Simulation summary

## CdInPSe (R3m), uniaxial strain ε = -4.5% along [0001]
SCAN0 results
theoretical direct band gap: 1.932 eV